Formula & System & Theory & Remark & Fraction of the bulk polar displacement present at the slab centre, along the bulk polar direction [%] & abs. IP polar displacement, cations vs. anions, film center [Å] & Polar displacement Δz (cation minus anion) in the central layers of the slab, toward the positive surface [Å] \\
\hline
a free-standing (111) film of 10 cation layers cut from polar orthorhombic (Pca21) Hf0.5Zr0.5O2 & polar axis c, Hf and Zr in alternate planes, with 1 × (OH⁻ added on the positive face and H⁺ added on the negative face) per 45 Å² cell & r²SCAN+rVV10 & not checked against measurements & 104 & 0.242 & 0.177 \\